First-principles data

According to transition-state theory on r2SCAN+rVV10 (no better than guessing on published processes), the initial uptake of TaCl5 after the inhibitor aniline (100 Pa; a full layer wherever it stays) on bare W(110) versus amorphous SiO2 with 4.1 OH per nm² (precursor at 10 Pa) (remark: this method missed its lab check on sticking probabilities; first steps on ideal surfaces, not a film's selectivity; one patch of a glass that a learned potential made; the slab has a lower form; this approach missed its lab check on selectivity; uptake on W(110) may be too high) has a log10[uptake rate on W(110) / uptake rate on SiO2] at 250 °C of 0.0, a log10[uptake rate on W(110) / uptake rate on SiO2] at 400 °C of 0.2 and a log10[uptake rate on W(110) / uptake rate on SiO2] at 550 °C of 0.4.